DFT results

SG4 predicts that the (11-20) surface of BeZn3S2Se2 in R3m (3.8 Å film) has an E_vac − E_CBM of 3.0 eV.
PBEsol gives the Pt2YMg(110) surface in No. 225 (9.4 Å thick) a near-Fermi-level density of states (DOS, window half-width ≈ 0.2 eV) of 0.464 states/eV per atom.
r2SCAN predicts that In8PAs7 in R3m has a unit cell dimension a of 4.301 Å and a unit-cell parameter c of 84.27 Å.
r2SCAN+rVV10 gives the Sn3Ir2(010) surface in No. 15 (12.0 Å thick) a WF of 4.3 eV.
HISS gives the lithium sulfide(010) surface in No. 62 (9.4 Å thick) a computed electronic band gap of 4.5 eV.
PBEsol gives wolframite nickel tungstate (remark: not the ground state) a net magnetization of 0.3 μB/atom.
r2SCAN gives the point defect v_{Na}^× in Pb2IrNaO6 in No. 146 (40-atom supercell, elemental reference states) a formation energy of 3.6 eV.
r2SCAN gives Ir2CaSiGe in No. 129 a near-Fermi-level density of states (DOS, window half-width ≈ 0.2 eV) of 0.450 states/eV per atom.
HSE06 predicts that the point defect Mo_{Nb} in Cr3Nb3C in No. 227 (1 of 12 replaced) has an energy of substitution of 0.7 eV.
r2SCAN predicts that the point defect C_{B} in In2Hf4BN in No. 164 (1 of 4 replaced) has a near-Fermi-level density of states (DOS, window half-width ≈ 0.4 eV) of 0.333 states/eV per atom.
LDA gives CaS2C2O6F6 in No. 148 (remark: doubtful: it relaxed to a cell whose proportions differ from the given one's by over 8%) a V/N of 13 Å3/atom.
LDA predicts that the point defect P_{Ag}^× in a sheet of CdAg2P2S6 (33-atom supercell, elemental reference states) (remark: doubtful: it includes the strain energy of another functional's geometry) has a formation energy of 2.1 eV.
rSCAN predicts that the point defect Cu_{Cd} (site 2 of 2) in ZnCdO2 in No. 8 (x_Cu = 25%) has a total spin moment ms of the cell of 1 μ_B and a largest local magnetic moment (spin contribution) of 0.640 μ_B.
TM gives the WTaN(11-20) surface in No. 156 (6.1 Å thick) a near-Fermi-level density of states (DOS, window half-width ≈ 0.2 eV) of 0.483 states/eV per atom.
r2SCAN+rVV10 predicts that the point defect Ge_{Ti}^× in Ni6TiGe in No. 123 (periodic cell with 32 atoms) has a near-Fermi-level density of states (DOS, window half-width ≈ 0.4 eV) of 0.629 states/eV per atom.
PET-OMat-S (machine-learned potential) gives the point defect Zr_{Hf} in IrFeHf2 in No. 225 (1 of 16 replaced) an energy of substitution of 0.2 eV.